Calculated properties

Crystal	Symmetry	Functional	Shear modulus [GPa]	Young's modulus (Y) [GPa]	Poisson ratio	Density [g/cm3]	Bulk modulus B [GPa]	Universal elastic anisotropy index
MnS<sub>5</sub>Zn<sub>4</sub>	#156	r²SCAN	30.5	80.6	0.32	3.97	74.0	0.24
CoGa<sub>3</sub>Zr<sub>3</sub>	#12	r²SCAN	72.4	181	0.25	7.18	122	0.40
B<sub>2</sub>C<sub>2</sub>Ho	#127	r²SCAN	135	328	0.21	6.99	168	0.95
Au<sub>5</sub>Ba	#191	r²SCAN	17.0	47.9	0.41	14	88.9	0.60
CuGe<sub>4</sub>Zr<sub>2</sub>	#63	r²SCAN	81.0	199	0.23	7.39	122	0.24
Ba<sub>2</sub>PtZn	#160	r²SCAN+rVV10	7.3	19.7	0.34	6.06	18.8	3.9
As<sub>2</sub>C<sub>2</sub>TiV<sub>3</sub>	#156	r²SCAN	135	333	0.23	6.42	207	0.25
Ba2RhZrO6	Fm-3m	r²SCAN	93.3	237	0.27	6.84	171	0.04